the decomposition of chemisorbed or physisorbed CH<sub>3</sub>CH(CH<sub>3</sub>)NC(CH<sub>3</sub>)N to surface-bound CH<sub>3</sub>C(CH<sub>3</sub>)NC(CH<sub>3</sub>)N and H on Al/Ni-terminated NiAl(110) was studied in r2SCAN+rVV10//rev-vdW-DF2 (remark: the same calculation in rev-vdW-DF2 missed its lab check), where its activation barrier from the adsorbed reactant equals 0.98 eV.
Within r2SCAN+rVV10//rev-vdW-DF2, NCCN(ads) → 2 CN(ads) on Ru(0001) (remark: the same calculation in rev-vdW-DF2 missed its lab check) is found to have an activation barrier from the adsorbed reactant of 0.31 eV.
Within optB88-vdW//rev-vdW-DF2, the reaction Co(acac)* → Co* + acac* on Co/Si-terminated CoSi(100) (acac: acetylacetonate) (remark: the same calculation in rev-vdW-DF2 missed its lab check; the saddle has no imaginary mode on a rigid slab; the barrier may be too low, as DFT didn't follow the whole path; a much lower path may exist) is found to have an activation barrier from the adsorbed reactant of 1.43 eV.
CH<sub>3</sub>NHC* dissociation to CH<sub>3</sub>NC* + H* at the (111) surface of iridium was studied in optB88-vdW//rev-vdW-DF2 (remark: the same calculation in rev-vdW-DF2 missed its lab check), where its activation barrier from the adsorbed reactant equals 1.35 eV.
the reaction BN* → B* + N* on Mo(110) was studied in r2SCAN+rVV10//rev-vdW-DF2 (remark: the same calculation in rev-vdW-DF2 missed its lab check), where its activation barrier from the adsorbed reactant equals 1.39 eV.
Within RPBE//rev-vdW-DF2, the elementary step SiHI<sub>3</sub>* → SiI<sub>3</sub>* + H* on the Ni-terminated (100) surface of δ-Ni<sub>2</sub>Si (axes b < a < c) (remark: it probably has a faster way to split) is found to have an activation barrier from the adsorbed reactant of 0.01 eV and an energy of the transition state relative to the gas-phase reactant of -1.09 eV.
Within optB88-vdW//rev-vdW-DF2, N<sub>2</sub>H<sub>4</sub>* → 2 NH<sub>2</sub>* on Cl-precovered Rh(111) (4.0 Cl/nm²) (1.01 nm² surface supercell) (remark: the same calculation in rev-vdW-DF2 missed its lab check on clean surfaces' barriers) is found to have an activation barrier from the adsorbed reactant of 0.44 eV, a reverse activation barrier from the separately adsorbed products of 1.46 eV and an energy of the transition state less that on the clean surface, both relative to the gas of -0.01 eV.
Within optB88-vdW//rev-vdW-DF2, HF(ad) → F(ad) + H(ad) on PtSi(011) (Si termination, b < a < c) (remark: the same calculation in rev-vdW-DF2 missed its lab check) is found to have an activation barrier from the adsorbed reactant of 0.33 eV and an energy of the transition state relative to the gas-phase reactant of 0.07 eV.
Within optB88-vdW//rev-vdW-DF2, splitting of chemisorbed AlF<sub>2</sub>I into adsorbed AlFI and a fluorine adatom on Al-terminated Al<sub>3</sub>Ta(110) (remark: the same calculation in rev-vdW-DF2 missed its lab check; the top lies below the separated reactants or products) is found to have an activation barrier from the adsorbed reactant of 0.76 eV and an energy of the transition state relative to the gas-phase reactant of -1.78 eV.
Within rev-vdW-DF2, the reaction SiHN(C(CH3)(NCH(CH3)2))(CH(CH3)2)* → SiN(C(CH3)(NCH(CH3)2))(CH(CH3)2)* + H* on Ni/Si-terminated NiSi(111) (remark: this method missed its lab check; the surface itself rearranges) is found to have an activation barrier from the adsorbed reactant of 0.05 eV.
SiHBr* → SiH* + Br* on C49 TiSi<sub>2</sub>(021) (Si-terminated, a < c < b setting) was studied in optB88-vdW//rev-vdW-DF2 (remark: the same calculation in rev-vdW-DF2 missed its lab check), where its activation barrier from the adsorbed reactant equals 0.16 eV.
the reaction Ti(N(CH3)2)3(Cp)* → Ti(N(CH3)2)3* + (Cp)* on Si-terminated TiSi(210) (axes b < c < a) was studied in r2SCAN+rVV10//rev-vdW-DF2 (remark: the same calculation in rev-vdW-DF2 missed its lab check), where its activation barrier from the adsorbed reactant equals 0.75 eV and its energy of the transition state relative to the gas-phase reactant equals -0.52 eV.
Within optB88-vdW//rev-vdW-DF2, CHNH* → CNH* + H* on the Sc/Si-terminated ScSi(010) surface (lattice constants c < a < b) (remark: the same calculation in rev-vdW-DF2 missed its lab check) is found to have an activation barrier from the adsorbed reactant of 0.87 eV.
Within r2SCAN+rVV10//rev-vdW-DF2, the reaction NH2* → NH* + H* on Mo/Si-terminated tetragonal MoSi2(110) (remark: the same calculation in rev-vdW-DF2 missed its lab check; a much lower path may exist) is found to have an activation barrier from the adsorbed reactant of 1.20 eV.
the reaction Al(acac)(CH3)2* → Al(acac)(CH3)* + CH3* on Al/Rh-terminated RhAl(110) (acac: acetylacetonate) was studied in optB88-vdW//rev-vdW-DF2 (remark: the same calculation in rev-vdW-DF2 missed its lab check; the saddle has no imaginary mode on a rigid slab; an earlier saddle may be higher), where its activation barrier from the adsorbed reactant equals 0.30 eV and its energy of the transition state relative to the gas-phase reactant equals -1.24 eV.
Within optB88-vdW//rev-vdW-DF2, the reaction Al(N(CH3)2)(Me-amd)* → Al(N(CH3)2)* + Me-amd* on Al/Ir-terminated IrAl(110) (Me-amd: N,N'-dimethylacetamidinate) (remark: the same calculation in rev-vdW-DF2 missed its lab check; DFT didn't follow the whole path) is found to have an activation barrier from the adsorbed reactant of 0.98 eV.
Within r2SCAN+rVV10//rev-vdW-DF2, the reaction Mo(cyclo[CCHCHCHCHCH])(C6H6)* → Mo(C6H6)* + cyclo[CCHCHCHCHCH]* on Mo/N-terminated β-Mo2N(001) (remark: the same calculation in rev-vdW-DF2 missed its lab check; a much lower path may exist) is found to have an activation barrier from the adsorbed reactant of 1.98 eV.
the reaction Al(C2H5)* → Al* + C2H5* on Al-terminated RuAl(100) was studied in RPBE//rev-vdW-DF2, where its activation barrier from the adsorbed reactant equals 0.20 eV.
splitting of chemisorbed AlH(CH<sub>3</sub>)<sub>2</sub>Br into adsorbed Al(CH<sub>3</sub>)<sub>2</sub>Br and a hydrogen adatom on Al-terminated Al<sub>3</sub>Ti(110) was studied in RPBE//rev-vdW-DF2 (remark: the top lies below the separated reactants or products), where its activation barrier from the adsorbed reactant equals 0.05 eV.
Within r2SCAN+rVV10//rev-vdW-DF2, the reaction Ta(NH3)Br4* → TaBr4* + NH3* on N-terminated ε-TaN(10-11) (remark: the same calculation in rev-vdW-DF2 missed its lab check) is found to have an activation barrier from the adsorbed reactant of 1.38 eV.
the reaction SiH<sub>2</sub>CH<sub>2</sub>CHCH<sub>2</sub>* → CH<sub>2</sub>CHCH<sub>2</sub>* + SiH<sub>2</sub>* on Si-terminated IrSi(011) (axes b < a < c) was studied in RPBE//rev-vdW-DF2, where its activation barrier from the adsorbed reactant equals 0.47 eV.
Within RPBE//rev-vdW-DF2, the reaction Rh(acac)2* → Rh(CH3C(O)CHC(CH2)O)(acac)* + H* on Si-terminated MnP-type RhSi(011) (axes b < a < c) (acac: acetylacetonate) is found to have an activation barrier from the adsorbed reactant of 0.98 eV.
the decomposition of chemisorbed or physisorbed SiH<sub>3</sub>Cl to surface-bound SiH<sub>3</sub> and Cl on Co/Si-terminated CoSi<sub>2</sub>(110) was studied in RPBE//rev-vdW-DF2 (remark: it probably has a faster way to split; the reactant is unbound in this method, so this means little), where its activation barrier from the adsorbed reactant equals 0.65 eV.
the decomposition of chemisorbed or physisorbed CH<sub>3</sub>CHCH to surface-bound CH<sub>2</sub>CHCH and H on Al/Co-terminated CoAl(110) was studied in optB88-vdW//rev-vdW-DF2 (remark: the same calculation in rev-vdW-DF2 missed its lab check), where its activation barrier from the adsorbed reactant equals 1.01 eV.